Calculated properties

aqueous species Ti(OH)(H2O)5³⁺, octahedral, singlet; ωB97M-V/SMD//B3LYP-D4 with no outer waters; HOMO energy -13.254 eV; LUMO energy (may be a diffuse state) -1.678 eV; continuum solvation energy -1977.2 kJ/mol; dipole moment (about the center of mass) 4.73 D
[AlCl(OH)(H2O)4]+ (solvent: water), octahedral, singlet; ωB97M-V/SMD//B3LYP-D4 with no outer waters; HOMO energy -10.292 eV; LUMO energy (may be a diffuse state) 0.356 eV; continuum solvation energy -379.0 kJ/mol; dipole moment (about the center of mass) 10.55 D
aqueous [Co(C6H5N3)(H2O)5]²⁺, octahedral, quartet, ligand bound by 1 ring N, protonated at ring N; ligand, in any protonation state: benzotriazole; ωB97M-V/SMD//B3LYP-D4 with no outer waters; HOMO energy -9.309 eV; LUMO energy (may be a diffuse state) 0.078 eV; continuum solvation energy -794.7 kJ/mol; dipole moment (about the center of mass) 7.58 D
[BOF3]2- in aqueous media, tetrahedral, singlet; ωB97M-V/SMD//B3LYP-D4 with no outer waters; HOMO energy -8.820 eV; LUMO energy (may be a diffuse state) 0.990 eV; continuum solvation energy -1025.0 kJ/mol; dipole moment (about the center of mass) 5.09 D
[TaO(C3H2O4)(OH)2(H2O)]− in water, distorted octahedral, singlet, ligand bound by 2 carboxyl O; ligand, in any protonation state: malonate; ωB97M-V/SMD//B3LYP-D4 with no outer waters; HOMO energy -10.079 eV; LUMO energy (may be a diffuse state) 0.752 eV; continuum solvation energy -327.6 kJ/mol; dipole moment (about the center of mass) 9.69 D
[CrO2F3(OH)]2- in aqueous media, distorted octahedral, singlet; ωB97M-V/SMD//B3LYP-D4 with no outer waters; HOMO energy -10.210 eV; LUMO energy (may be a diffuse state) -1.126 eV; continuum solvation energy -901.7 kJ/mol; dipole moment (about the center of mass) 4.35 D
aqueous [Sc(NH3)(H2O)7]³⁺, square antiprismatic, singlet; ωB97M-V/SMD//B3LYP-D4 with no outer waters; HOMO energy -12.069 eV; LUMO energy (may be a diffuse state) 0.253 eV; continuum solvation energy -1810.3 kJ/mol; dipole moment (about the center of mass) 3.25 D
[Ru(C2H3O2)(H2O)5]+ (solvent: water), octahedral, singlet, ligand bound by 1 carboxyl O; ligand, in any protonation state: acetate; ωB97M-V/SMD//B3LYP-D4 with no outer waters; HOMO energy -8.064 eV; LUMO energy (may be a diffuse state) 0.482 eV; continuum solvation energy -321.0 kJ/mol; dipole moment (about the center of mass) 9.77 D